First-principles data

1. Pbcn MgTe2O5(110) on P63/mmc WSe2(0001): r²SCAN+rVV10 with HSE06 band edges valence offset (film less substrate) -0.854 eV, conduction offset (film less substrate) 1.00 eV
2. cubic ZnS(110)/orthorhombic BaSiN2(010): r²SCAN+rVV10 with HSE06 band edges valence offset (film less substrate) -2.95 eV, conduction offset (film less substrate) -3.68 eV
3. tetragonal ScPO4(110)/monoclinic Ga2O3(100): r²SCAN+rVV10 with HSE06 band edges valence offset (film less substrate) -1.30 eV, conduction offset (film less substrate) 1.24 eV
4. I-42d CuInTe2(110) on I-42d ZnSnSb2(110): r²SCAN+rVV10 with HSE06 band edges valence offset (film less substrate) -0.400 eV, conduction offset (film less substrate) 0.0691 eV